Computed values

According to WC, the Hg_In defect (next to 4 Hf, 4 In and 4 Mg) in tetragonal MgHf₂In₃ (P4/mmm, #123) (x_Hg = 16.7%) has an average DOS within approximately ±0.4 eV of the Fermi level of 0.548 states/eV per atom. According to GGA-PBEsol, the Sn_Sb defect in tetragonal Ba₂SbTe₅ (I4mm, #107) (1 out of 4) has an average DOS within approximately ±0.4 eV of the Fermi level of 0.244 states/eV per atom. At the GGA-PBEsol level, the C_N defect (site 3 of 3) in monoclinic AlB₃N₃As (Pm, #6) (1 out of 12) shows an average DOS within approximately ±0.4 eV of the Fermi level of 0.106 states/eV per atom. At the r²SCAN level, hexagonal MgCdCu₃Si (P6₃mc, #186) (remark: doubtful) shows an average DOS within approximately ±0.4 eV of the Fermi level of 0.215 states/eV per atom. At the TASK level, V4N5 (I4/m) shows an average DOS within approximately ±0.4 eV of the Fermi level of 0.532 states/eV per atom. According to GGA-PBEsol, the Al_As defect in hexagonal Ta₅As₂P₃ (P6̄m2, #187) (1 out of 6) has an average DOS within approximately ±0.4 eV of the Fermi level of 0.301 states/eV per atom. At the r²SCAN level, the neutral Ge_Cu defect (site 3 of 4) in tetragonal Cu₉Zn₂Ge (P4/mmm, #123) (calculated in a cell of 48 atoms) shows an average DOS within approximately ±0.4 eV of the Fermi level of 0.268 states/eV per atom. At the HSE06 level, Ru substituting for Ir (site 1 of 2) in Ti2MnIr2NiAl2 (P-4m2) (1 in 8) shows an average DOS within approximately ±0.4 eV of the Fermi level of 0.239 states/eV per atom. According to LDA, cubic NpB₁₂ (Fm3̄m, #225) has an average DOS within approximately ±0.4 eV of the Fermi level of 0.562 states/eV per atom and a maximum spin magnetic moment on a single atom of 0.000 μB. At the MS-PBEl level, hexagonal Mg₃CuAl₃Ge₂ (P6̄2m, #189) shows an average DOS within approximately ±0.4 eV of the Fermi level of 0.276 states/eV per atom. At the r2SCAN-L level, WPd6In (P4/mmm) shows an average DOS within approximately ±0.4 eV of the Fermi level of 0.684 states/eV per atom. According to HSE06, MgPt5As (P4/mmm) has an average DOS within approximately ±0.4 eV of the Fermi level of 0.328 states/eV per atom.